HfZrV2Sn2 (space group Cmcm) by GGA-PBEsol => formation energy -0.3 eV per atom
TiSi2C3 (space group Pmm2) by HSE => formation energy -0.2 eV per atom
Ag2ZnSiS2Te2 (space group C2) by PET-OMat-S (machine-learned potential) => formation energy -0.3 eV per atom
ScZnAu4 (space group Cmmm) by GGA-PBEsol => formation energy -0.5 eV per atom
YCoSi (space group P4/nmm) by SOGGA => formation energy -0.8 eV per atom
ZnInGaTeS3 (space group P1) by GGA-PBEsol => formation energy -0.6 eV per atom
V3Re2WP6 (space group P-31m) by RPA@r²SCAN => formation energy -0.6 eV per atom
In4Se3 (space group R-3m) by vdW-DF3-opt1 => formation energy -0.4 eV per atom
ZrV5N6 (space group P-3m1) by GGA-PBEsol => formation energy -1.2 eV per atom
Sr2Pt2Si5Ge (space group Amm2) by r²SCAN => formation energy -0.7 eV per atom
CaRhP (space group P63/mmc) by rev-vdW-DF2 => formation energy -1.0 eV per atom
LaYInAl (space group F-43m) by SCAN+rVV10 => formation energy -0.5 eV per atom
BeCu2SnTe4 (space group I-4) by r²SCAN => formation energy -0.2 eV per atom
ordered Al0.5In0.5Sc (space group Cmcm) by r²SCAN => formation energy -0.5 eV per atom
PtSbTe (space group Pmn21) by r²SCAN => formation energy -0.4 eV per atom
Cs2Pb2I3Cl2Br (space group Amm2) by GGA-PBEsol => formation energy -1.3 eV per atom